With PBEsol+D3, we obtain for LiNbO3-type ZnGeO3 a median energy of the optical transitions of 9.030 eV.
With TASK, we obtain for rutile TiO2 in P42/mnm a median energy of the optical transitions of 5.941 eV.
Calculations on CaSb2O4 in C2/m with HSE06+BSE yield a median energy of the optical transitions of 5.786 eV.
Calculations on HfGeO4 in I4_1/a with DFT-r2SCAN yield a median energy of the optical transitions of 10.15 eV.